First-principles data

LDA run on ZrPtS2Se2, sheet, +1.5% biaxial strain in its plane (remark: doubtful) finished: ionisation energy = 5.69 eV